* HgCdSeTe (P-4m2), Pmm2-ordered, unlike-pair fraction 33%: Stillinger-Weber (force field) relative energy vs. P-4m2 ordering -0.399 meV atom⁻¹
* Mn2IrCo2PdGa2 (Fmm2): BEEF-vdW (remark: doubtful: it includes the strain energy of another functional's geometry) relative energy vs. P-4m2 ordering 40.33 meV atom⁻¹
* Ta2OsIr2NiZn2 (C2): r2SCAN (remark: doubtful: it includes the strain energy of another functional's geometry) relative energy vs. P-4m2 ordering 10.39 meV atom⁻¹
* Ti₂Rh₂Co₂ZnAl (P4mm): MACE-MPA-0 (machine-learned potential) relative energy vs. P-4m2 ordering -28.26 meV atom⁻¹